- epsilon-indium monoselenide, In-site Cr (Cr_In) (site 1 of 2), Cr doping level: 25%: r2SCAN+rVV10 (remark: doubtful: the moment doesn't fit the electron count, so bands are partly filled on this k-mesh) calculated gap between filled and empty levels 0.000 eV
- Al7As3Sb4 [No. 160], As-site Se (Se_As) (site 2 of 3), substituted fraction x = 1/12: PBEsol calculated gap between filled and empty levels 0.000 eV